Simulation summary

| formula | symmetry | case | functional | remark | energy relative to the zinc blende structure [meV/atom] |
|---|---|---|---|---|---|
| rock-salt CdTe | Fm-3m | - | PET-OMat-S (machine-learned potential) | - | 176.8 |
| 6H-silicon carbide | P63mc, hexagonal | input structure in space group P63mc | PET-MAD-S 1.6+D3(BJ) (machine-learned potential) | - | 3.05 |
| hexagonal zinc selenide (ZnSe) | P63/mmc, hexagonal | - | DFT-PBE | doubtful: it includes the strain energy of another functional's geometry | 317.4 |
| BP | P-6m2 | - | SevenNet-l3i5 (machine-learned potential) | - | 1447 |